DFT results

Calculations on randomly placed Mg atoms on Si sites in NiSi (Pnma) (12.0 per 100 lattice sites, or 24% of the Si sites) with GGA-PBEsol (remark: a cell changed shape, which a film might not allow) yield an rms displacement u_rms of atoms from their lattice sites of 0.28 Å and a maximum principal strain relative to the perfect crystal at equal volume, in any cell, ±2 percentage points of 4.6 %.